DFT results

Ru(CH2CHCHCH) adsorbed on O-precovered Ru(0001) with 11.8 O atoms per nm², surface cell area 1.02 nm²; rev-vdW-DF2 (remark: this method missed its lab check on clean surfaces); formation energy relative to Ru(s), CH4(g) and H2(g): 5.60 eV